{"formula": "Hf3S2Se3Te", "sg": "#156", "case": "-0.8% biaxial strain parallel to (0001)", "xc": "optB88-vdW", "electronic density of states near the Fermi level (within about 0.2 eV) [states/eV per atom]": 0.184}
{"formula": "KSbSe2", "sg": "#15", "xc": "r2SCAN", "average distance from the Se site to its 2 nearest neighbors [Å]": 2.745}
{"formula": "Ca3MgPBiI2", "sg": "Pm", "xc": "r2SCAN", "D_calc [g/cc]": 4.121, "⟨d_NN⟩ [Å]": 2.899, "unit-cell parameter a [Å]": 7.678, "unit-cell parameter b [Å]": 4.392, "unit-cell parameter c [Å]": 7.823, "lattice angle β of the conventional cell [°]": 102.8}
{"formula": "Ga3La2Mg", "sg": "#123", "xc": "r2SCAN", "remark": "without LO-TO splitting", "highest phonon wavenumber at q = 0 (without LO–TO splitting) [1/cm]": 215}